{"formula": "neutral Al atom interacting with a neutral P atom in vacuum", "case": "lowest electronic state found, head-on collision, vs. center-of-mass energy", "xc": "scalar-relativistic r2SCAN", "remark": "not checked against measurements", "apsis of the collision at 1000 eV [Å]": 0.3912, "apsis of the collision at 3000 eV [Å]": 0.2381}
{"formula": "an isolated pair of neutral Co and Ir atoms", "case": "lowest electronic state found, head-on collision, by centre-of-mass energy", "xc": "scalar-relativistic CCSD(T)", "remark": "not checked against measurements; lacks spin-orbit coupling, which matters here; less sure, as one determinant describes the pair poorly", "apsis of the collision at 1 eV [Å]": 1.722, "apsis of the collision at 3 eV [Å]": 1.653, "apsis of the collision at 10 eV [Å]": 1.495}